First-principles data

Compound & Case & Method & Remark & Result \\
\hline
(0001) face of ruthenium with 25% of its hcp hollows filled by oxygen in a 2×2 superstructure & C atom (bonded to 2 F and C, and to Ru of the surface) of intact adsorbed hexafluorobutadiene, θ = 0.99 nm⁻² & RPBE ΔSCF on r2SCAN+rVV10 geometries & not checked against measurements; at best metastable, as a reacted form is lower; a bond of the surface opens & work-function-corrected C 1s BE shift (adsorbate-free surface Φ added) relative to C bonded to 2 F and C in gas-phase C4F6 -3.40 eV \\
amorphous HfO2 with 6.7 OH groups/nm² & C atom (bonded to 3 H and Si; one of 3 alike) of intact adsorbed SiHMe3, θ = 0.84 nm⁻² & r2SCAN ΔSCF on r2SCAN+rVV10 geometries & not checked against measurements; one small patch, and a learned potential made the glass & core-level C 1s binding-energy shift (relative to C bonded to 3 H and Si in gaseous SiHMe3) -0.86 eV; initial-state part of the C 1s shift (relative to C bonded to 3 H and Si in gaseous SiHMe3) 0.32 eV; final-state (screening) part of the C 1s shift (relative to C bonded to 3 H and Si in gaseous SiHMe3) -1.18 eV \\
SiO2 (amorphous, dried, strained and exposed Si, free OH: 1.4/nm²) & C atom (in C3H7O; bonded to H, O and 2 C) of reacted iPrOH (split into C3H7O (on Si) and H (on O)), θ = 0.69 nm⁻² & HSE06 ΔSCF on r2SCAN+rVV10 geometries & not checked against measurements; one small patch, and a learned potential made the glass; the surface is metastable, as it has a lower form; other products may be lower & core-level C 1s binding-energy shift (relative to C bonded to H, O and 2 C in gaseous iPrOH) 0.33 eV \\
clean Mo(110) & C atom (in C5H4; bonded to H and 2 C, and to 2 Mo of the surface; one of 2 alike) of the adsorbed product of the step C5H5* → C5H4* + H* (earlier: Cp is adsorbed alone), θ = 0.89 nm⁻² & r2SCAN ΔSCF on r2SCAN+rVV10 geometries & not checked against measurements; the product may have lower forms & core-level C 1s binding-energy shift (relative to C bonded to H and 2 C in gaseous CpH, 1.35 and 1.46 Å from its heavy neighbours, after adding the adsorbate-free surface's work function) -1.04 eV; initial-state part of the C 1s shift (relative to C bonded to H and 2 C in gaseous CpH, 1.35 and 1.46 Å from its heavy neighbours, after adding the adsorbate-free surface's work function) 2.12 eV; final-state (screening) part of the C 1s shift (relative to C bonded to H and 2 C in gaseous CpH, 1.35 and 1.46 Å from its heavy neighbours, after adding the adsorbate-free surface's work function) -3.16 eV \\
(OH + H)/Si(100)-(2×1) (one pair per dimer, all OH on one side of the row) & C atom (in C2H4O; bonded to 3 H and C) of reacted MeCHO (inserted into a surface Si-Si bond), θ = 0.85 nm⁻² & HSE06 ΔSCF on r2SCAN+rVV10 geometries & not checked against measurements; other products may be lower & core-level C 1s binding-energy shift (relative to C bonded to 3 H and C in gaseous MeCHO) -2.12 eV \\
bare Ir(111) & C atom (bonded to H and 2 C, and to Ir of the surface; one of 2 alike) of intact adsorbed Pt(MeCp)Me3, coverage 0.98 per nm² & r2SCAN ΔSCF on r2SCAN+rVV10 geometries & not checked against measurements & core-level C 1s binding-energy shift (relative to C bonded to H, 2 C and Pt in gaseous Pt(MeCp)Me3, 1.41, 1.43 and 2.33 Å from its heavy neighbours, after adding the adsorbate-free surface's work function) -0.81 eV; initial-state part of the C 1s shift (relative to C bonded to H, 2 C and Pt in gaseous Pt(MeCp)Me3, 1.41, 1.43 and 2.33 Å from its heavy neighbours, after adding the adsorbate-free surface's work function) 1.56 eV; final-state (screening) part of the C 1s shift (relative to C bonded to H, 2 C and Pt in gaseous Pt(MeCp)Me3, 1.41, 1.43 and 2.33 Å from its heavy neighbours, after adding the adsorbate-free surface's work function) -2.37 eV \\
clean surface of InGaZnO4 in the amorphous phase & C atom (in C9H17N2Zr; bonded to H, 2 C and Zr; one of 5 alike) of reacted ZrCp(NMe2)3 (split into C9H17N2Zr (on O and Zn) and C2H6N (on Ga)), θ = 0.86 nm⁻² & PBEsol ΔSCF on r2SCAN+rVV10 geometries & not checked against measurements; one small patch, and a learned potential made the glass; other products may be lower & core-level C 1s binding-energy shift (relative to C bonded to H, 2 C and Zr in gaseous ZrCp(NMe2)3) 1.28 eV \\
pristine RuAl (110) facet & C atom (bonded to O and S, and to 2 Ru of the surface) of intact adsorbed COS, θ = 1.00 nm⁻² & PBEsol ΔSCF on r2SCAN+rVV10 geometries & not checked against measurements; at best metastable, as a reacted form is lower & C 1s core-electron binding energy shift (ΔCEBE) from the C with bonded neighbours O and S in COS vapour, once the pre-adsorption work function is added to the surface value -4.84 eV \\